Formula, Case, Theory, Remark, "⟨E_ads⟩ per F, reference HF(g) − ½ H₂(g), negative if exothermic [eV]"
a layer of atomic F on the Si/Ti-terminated TiSi(210) surface, "axes b < c < a, 5.1 F atoms/nm²", r2SCAN+rVV10 on rescaled rev-vdW-DF2 geometries, the same calculation in rev-vdW-DF2 missed its lab check on pure metals, -1.33